First-principles data

monoclinic NaS₅Tl (space group Cm) | r2SCAN meta-GGA | mean distance from the Na site to its 10 nearest neighbours: 3.383 Å